DFT results

According to DD-RSH-CAM, SrAsH (space group P2_1/m, monoclinic) (+0.8% (010) biaxial strain) has a calculated minimum direct band gap of 1.652 eV.
According to r²SCAN+D3(BJ), TiSiO4 (space group I4_1/a, tetragonal) (remark: without LO-TO splitting) has a highest-frequency Γ mode without LO–TO splitting of 921 cm⁻¹.
According to DFT (LDA), Heusler FeCo2Ge (space group Fm-3m) has a N(E) within ~0.2 eV of E_F of 1.491 states/eV per atom, an avg. Fermi velocity v_F of 1.836 10⁵ m/s, a near-E_F spin polarization of -71.62 % and a largest atomic spin magnetic moment of 2.549 μ_B.
According to DFT (PBEsol), MgLa2TiO6 (space group R-3, rhombohedral) has a minimum optical phonon frequency ω_min at the Γ point (imaginary modes negative) of -50.90 cm⁻¹, a relative permittivity ε_r (electronic contribution, averaged over directions) of 5.300, a n_∞ (orientational average) of 2.302 and an optical anisotropy Δn (n_e − n_o) of -0.068.
According to hybrid DFT (HSE06), TiNbAu (space group P4/nmm, tetragonal) has a calculated band gap E_g of 0.00 eV.
At the AM05 level, CaSiAs2 (space group I-42d) shows an electron band mass of 0.47 mₑ.
According to hybrid DFT (HSE06), K3H2F (space group I4/mmm, tetragonal) has a compression modulus of 19 GPa.
At the DFT (r2SCAN) level, ordered Cd0.2Zn0.8Te (space group P3m1, trigonal) (-2% (0001) biaxial strain) shows a strain-induced change in total energy of 7.454 meV/atom and an average in-plane stress (tensile positive) of -2.062 GPa.
According to DFT (LDA), ordered ScTe0.5Se0.5 (space group P-6m2, hexagonal) (remark: without LO-TO splitting) has a highest-frequency Γ mode without LO–TO splitting of 263 cm⁻¹.
At the DFT (r2SCAN) level, BeGeAs2 (space group I-42d) shows an atomic volume of 19.8 Å3/atom.
According to r²SCANh+SOC, Zr2CN4 (space group P-3m1) has a calculated band gap E_g of 2.99 eV.
According to DFT (r2SCAN), Mg4P6As12S (space group I-43m, cubic) (remark: without LO-TO splitting) has a highest-frequency Γ mode without LO–TO splitting of 425 cm⁻¹.